Computed values

Calculations on cubic diamond (carbon) (under biaxial strain of +1% in the (001) plane) with PBE yield a lowest optical phonon at the zone centre (negative if imaginary) of 1265 cm⁻¹, a mean electronic relative permittivity of 5.887, a long-wavelength refractive index (mean over directions) of 2.426 and a birefringence (extraordinary less ordinary index) of -0.029. In the lab, unstrained C (diamond, Fd-3m) shows an electronic permittivity of 5.7 (square of refractive index) and a refractive index of 2.41 (at 600 nm). In the lab, unstrained C (graphite, P63/mmc) shows a size of the birefringence of 0.5 (single crystal).
Calculations on Sr2NiAl6O12 [R-3, No. 148] with PBE+U yield a largest spin moment on one atom of 1.790 μB.
Calculations on SnSe2O6 [P21/c] with r2SCAN (remark: doubtful: it includes the strain energy of another functional's geometry) yield a formation energy of -1.1 eV/atom.
With PBE, we obtain for SnGeSi2O8 [P3] (at 2 GPa) (remark: doubtful) a hole mass (harmonic mean over directions) of 2.576 m_e.
Calculations on GeSiCSn [Cm] (+3% biaxial strain in the (001) plane) with PBE yield a lattice constant a of 13.92 Å, a lattice constant b of 3.917 Å, a lattice constant c of 6.476 Å, a density of 4.922 g/cm³, a mean distance to the nearest neighbour of 2.146 Å and a shortest distance from Si to its first shell of neighbours of 1.917 Å.
With r2SCAN, we obtain for TiGe2O6 [C2, No. 5] (under biaxial strain of -3% in the (010) plane) a calculated band gap of 4.7 eV.
Calculations on Nb6AlSb [Pm-3, No. 200] with PBEsol yield a formation energy of -0.3 eV/atom.
With r2SCAN, we obtain for BaSrZrGeO6 [F-43m, No. 216] (remark: doubtful) a hole mass (harmonic mean over directions) of 1.205 m_e.
Calculations on Ga3Al3P5As [Pmm2, No. 25] with PBE (remark: doubtful: the result may have an error that comes from the set-up or the analysis) yield a mean electron effective mass of 0.19 m_e.
With PBE, we obtain for SnPbSi6 [R3m, No. 160] (with the lattice vectors of SnGeSi6) a shear modulus (Hill average) of 38.12 GPa, a Young's modulus (Hill average) of 98.59 GPa, an elastic constant C11 of 141.2 GPa, an elastic constant C12 of 59.69 GPa, an elastic constant C13 of 46.11 GPa and an elastic constant C33 of 130.4 GPa.
With PBEsol, we obtain for Pb2SnTiO6 [P4mm, No. 99] a mean electron effective mass of 0.49 m_e.
Calculations on a sheet of NiO (nickel monoxide) (with the lattice vectors of SnO) with PBEsol yield a net magnetic moment of 0.1 μB/atom.